First-principles data

Q: What does rev-vdW-DF2 give for the reaction Al(CH3CH(CH2)CH3)I2* → Al(CH3CH(CH2)CH3)I* + I* on Al/Cu-terminated η2-CuAl(001) (axes b < c < a) (remark: this method missed its lab check; no saddle was found on the path)?
A: The forward barrier on the proposed reaction coordinate, measured from the adsorbed reactant is 0.38 eV and the barrier along the proposed path, relative to the gas-phase reactant is -2.09 eV.

Q: What does RPBE//rev-vdW-DF2 give for the reaction AlH3(N(CH3)3)* → AlH2(N(CH3)3)* + H* on Al-terminated γ-TiAl(110) precovered with 6.6 I per nm² (surface cell area 1.37 nm²) (remark: the layer rearranges into a higher form than its reference, and a lower one may exist; it may split as it lands; the surface itself rearranges; may include a further rebuilding of the surface; no saddle was found on the path; the reactant is unbound in this method, so this means little; the top lies below the separated reactants or products)?
A: The forward barrier on the proposed reaction coordinate, measured from the adsorbed reactant is -0.02 eV.

Task: estimate the RPBE//rev-vdW-DF2 result for Ta(CH$_3$)$_3$(NH$_2$)Cl$_2$* decomposition to Ta(CH$_3$)$_2$(NH$_2$)Cl$_2$* and CH$_3$* over the N-terminated (10$\bar{1}$1) facet of epsilon-TaN (remark: a bond is so stretched that an adsorbate may be little more than its pieces; a pose with a barely broken bond is lower; no saddle was found on the path; further bonds break past the saddle).
Answer: forward barrier on the proposed reaction coordinate, measured from the adsorbed reactant 0.00 eV

Q: What does rev-vdW-DF2 give for the reaction Cu(hfac)(vtms)* → Cu(vtms)* + hfac* on Al-terminated θ-CuAl2(001) precovered with 5.5 C2H5 per nm² (1.83 nm² cell, hfac: hexafluoroacetylacetonate, vtms: vinyltrimethylsilane, SiC5H12) (remark: this method missed its lab check on clean surfaces' barriers; the surface itself rearranges; it may split as it lands; the layer rearranges into a higher form than its reference, and a lower one may exist; no saddle was found on the path)?
A: The forward barrier on the proposed reaction coordinate, measured from the adsorbed reactant is 1.17 eV.

Task: estimate the r2SCAN+rVV10//rev-vdW-DF2 result for MoO$_2$I$_2$(a) → MoO$_2$I(a) + I(a) on the Si-terminated (110) face of Mo$_5$Si$_3$ (remark: the same calculation in rev-vdW-DF2 missed its lab check; close to its periodic image, so may depend on the cell's size; it probably has a faster way to split; no saddle, as the path falls straight to the products).
Answer: forward barrier on the proposed reaction coordinate, measured from the adsorbed reactant 0.17 eV and barrier along the proposed path, relative to the gas-phase reactant -3.57 eV

Task: estimate the RPBE//rev-vdW-DF2 result for the reaction Si2Cl6* → 2 SiCl3* on Si-terminated NbSi2(10-12) precovered with 13.7 F per nm² (1.53 nm² cell) (remark: the surface itself rearranges; the barrier may be too high, as the path starts above the reactants' lowest state; the layer rearranges into a higher form than its reference, and a lower one may exist; may include a further rebuilding of the surface; no saddle, and the path may rise further; the reactant is unbound in this method, so this means little).
Answer: forward barrier on the proposed reaction coordinate, measured from the adsorbed reactant 3.54 eV

Q: What does r2SCAN+rVV10//rev-vdW-DF2 give for the O$_3$* → O$_2$* + O* step on the (10$\bar{1}$5) facet of Ru precovered with 1.2 DMPD per nm² (1.69 nm² cell, dmpd: 2,4-dimethylpentadienyl) (remark: the same calculation in rev-vdW-DF2 missed its lab check on clean surfaces' barriers; an adsorbed state may be short-lived; it may split as it lands; no saddle was found on the path)?
A: The forward barrier on the proposed reaction coordinate, measured from the adsorbed reactant is 0.00 eV and the E$_{max}$(proposed path) − E(separately adsorbed products) is 3.54 eV.

Q: What does r2SCAN+rVV10//rev-vdW-DF2 give for elimination of one CH$_3$CH(CH$_2$)CH$_3$ ligand from surface-bound Al(CH$_3$CH(CH$_2$)CH$_3$)2(ethylcyclopentadienyl), leaving Al(CH$_3$CH(CH$_2$)CH$_3$)(ethylcyclopentadienyl)* and CH$_3$CH(CH$_2$)CH$_3$* on the Al-terminated (100) face of NiAl (remark: the same calculation in rev-vdW-DF2 missed its lab check; a bond is so stretched that an adsorbate may be little more than its pieces; an adsorbate's ring lies on the surface, and has nearly left its metal; no saddle was found on the path)?
A: The forward barrier on the proposed reaction coordinate, measured from the adsorbed reactant is 0.06 eV.